Simulation summary

With r²SCAN+U, we obtain for CeSmO2Cl2 (P4mm) a total magnetization excluding the 4f moments of samarium of 1 μB per formula unit and a net magnetisation with the 4f moments on Sm omitted of 0.11 T.